Al(CH<sub>3</sub>)* on Ir(111) (1.03 nm² cell) was studied in RPBE//rev-vdW-DF2 (remark: not checked against measurements; at best metastable in rev-vdW-DF2; a forced packing, past saturation), where its average formation energy per adsorbate at a coverage of 12.6 nm⁻², relative to bulk Al and gas-phase CH<sub>4</sub> and H<sub>2</sub> equals 0.59 eV.

an adsorbed layer of CH on Si-terminated C54-TiSi<sub>2</sub>(111) (1.36 nm² cell) was studied in r2SCAN+rVV10//rev-vdW-DF2 (remark: not checked against measurements; may be too high, as it was run without spin), where its average formation energy per adsorbate with respect to CH<sub>4</sub> and H<sub>2</sub> gases, 0.7 adsorbates/nm² equals 1.23 eV, its average formation energy per adsorbate with respect to CH<sub>4</sub> and H<sub>2</sub> gases, 2.2 adsorbates/nm² equals 1.16 eV and its average formation energy per adsorbate with respect to CH<sub>4</sub> and H<sub>2</sub> gases, 4.4 adsorbates/nm² equals 1.13 eV.

Within rev-vdW-DF2, NH adlayer on the Al-terminated θ-CuAl<sub>2</sub>(001) surface (1.46 nm² cell) (remark: not checked against measurements; lies above a mixture of thinner and denser layers in rev-vdW-DF2) is found to have an average formation energy per adsorbate with respect to NH<sub>3</sub> and H<sub>2</sub> gases, 6.2 adsorbates/nm² of -1.39 eV and an average formation energy per adsorbate with respect to NH<sub>3</sub> and H<sub>2</sub> gases, 8.2 adsorbates/nm² of -1.18 eV.

Within rev-vdW-DF2, an adlayer of CHC on the Al termination of Al<sub>3</sub>Ta(110) (1.4 nm² cell) (remark: not checked against measurements; the surface itself rearranges; lies above a mixture of thinner and denser layers in rev-vdW-DF2) is found to have an average formation energy per adsorbate with respect to CH<sub>4</sub> and H<sub>2</sub> gases, 5.7 adsorbates/nm² of 3.21 eV.

atomic bromine adsorbed as a layer on Si-terminated Mo<sub>5</sub>Si<sub>3</sub>(110) (1.01 nm² cell) was studied in rev-vdW-DF2 (remark: not checked against measurements), where its average formation energy per adsorbate at a coverage of 8.0 nm⁻², relative to gas-phase Br<sub>2</sub> equals -1.65 eV and its average formation energy per adsorbate at a coverage of 9.0 nm⁻², relative to gas-phase Br<sub>2</sub> equals -1.50 eV.

a layer of NH<sub>2</sub> adsorbed on the silicon-terminated (210) face of HfSi (indexed with b < c < a) (1.07 nm² cell) was studied in optB88-vdW//rev-vdW-DF2 (remark: not checked against measurements; lies above a mixture of thinner and denser layers in rev-vdW-DF2), where its average formation energy per adsorbate with respect to NH<sub>3</sub> and H<sub>2</sub> gases, 14.0 adsorbates/nm² equals -0.21 eV.

Within r2SCAN+rVV10//rev-vdW-DF2, an adlayer of CH on Al/Co-terminated CoAl(110) (0.91 nm² cell) (remark: not checked against measurements; the program warned about an electronic state; the slab's lower magnetic state isn't used) is found to have an average formation energy per adsorbate with respect to CH<sub>4</sub> and H<sub>2</sub> gases, 6.6 adsorbates/nm² of 1.03 eV, an average formation energy per adsorbate with respect to CH<sub>4</sub> and H<sub>2</sub> gases, 8.8 adsorbates/nm² of 1.22 eV and an average formation energy per adsorbate with respect to CH<sub>4</sub> and H<sub>2</sub> gases, 11.0 adsorbates/nm² of 1.61 eV.

Rh(211) with an adlayer of C atoms (1.07 nm² cell) was studied in r2SCAN+rVV10//rev-vdW-DF2 (remark: the surface itself rearranges; the slab's lower magnetic state isn't used), where its average formation energy per adsorbate with respect to CH<sub>4</sub> and H<sub>2</sub> gases, 5.6 adsorbates/nm² equals 1.37 eV, its average formation energy per adsorbate with respect to CH<sub>4</sub> and H<sub>2</sub> gases, 7.5 adsorbates/nm² equals 1.46 eV, its average formation energy per adsorbate with respect to CH<sub>4</sub> and H<sub>2</sub> gases, 9.4 adsorbates/nm² equals 1.51 eV, its average formation energy per adsorbate with respect to CH<sub>4</sub> and H<sub>2</sub> gases, 11.2 adsorbates/nm² equals 1.62 eV and its average formation energy per adsorbate with respect to CH<sub>4</sub> and H<sub>2</sub> gases, 13.1 adsorbates/nm² equals 1.83 eV.

SiH adlayer on the Si-terminated WSi<sub>2</sub>(112) surface (tetragonal phase) (1.24 nm² cell) was studied in r2SCAN+rVV10//rev-vdW-DF2 (remark: not checked against measurements; the surface itself rearranges; lies above a mixture of thinner and denser layers in rev-vdW-DF2; may be far too high, as forms that rebuild the surface were set aside), where its average formation energy per adsorbate with respect to SiH<sub>4</sub> and H<sub>2</sub> gases, 7.2 adsorbates/nm² equals -0.28 eV.

Within rev-vdW-DF2, NH-covered Si-terminated PtSi(011) (cell axes b < a < c) (1.58 nm² cell) (remark: not checked against measurements; the surface itself rearranges) is found to have an average formation energy per adsorbate with respect to NH<sub>3</sub> and H<sub>2</sub> gases, 0.6 adsorbates/nm² of 0.24 eV and an average formation energy per adsorbate with respect to NH<sub>3</sub> and H<sub>2</sub> gases, 7.6 adsorbates/nm² of 0.21 eV.

Within rev-vdW-DF2, an adlayer of atomic N on Ni-terminated δ-Ni2Si(100) (axes b < a < c) (1.05 nm² cell) (remark: not checked against measurements; the surface itself rearranges; may be far too high, as forms that rebuild the surface were set aside) is found to have an average formation energy per adsorbate at a coverage of 7.6 nm⁻², relative to gas-phase N<sub>2</sub> of 0.36 eV and an average formation energy per adsorbate at a coverage of 9.6 nm⁻², relative to gas-phase N<sub>2</sub> of 0.44 eV.

Within RPBE//rev-vdW-DF2, the NH<sub>2</sub> overlayer on NiSi(010) (mixed Ni/Si termination, b < a < c) (1.16 nm² cell) (remark: not checked against measurements) is found to have an average formation energy per adsorbate with respect to NH<sub>3</sub> and H<sub>2</sub> gases, 0.9 adsorbates/nm² of -0.49 eV, an average formation energy per adsorbate with respect to NH<sub>3</sub> and H<sub>2</sub> gases, 3.5 adsorbates/nm² of -0.49 eV, an average formation energy per adsorbate with respect to NH<sub>3</sub> and H<sub>2</sub> gases, 5.2 adsorbates/nm² of -0.44 eV, an average formation energy per adsorbate with respect to NH<sub>3</sub> and H<sub>2</sub> gases, 6.9 adsorbates/nm² of -0.36 eV and an average formation energy per adsorbate with respect to NH<sub>3</sub> and H<sub>2</sub> gases, 7.8 adsorbates/nm² of -0.24 eV.